Compound & Symmetry & Theory & Remark & Enthalpy of formation [eV atom⁻¹] \\
\hline
SnTaZr₂Se₈ & Pm & HSE06+D3(BJ) & doubtful: it includes the strain energy of another functional's geometry & -1.05 \\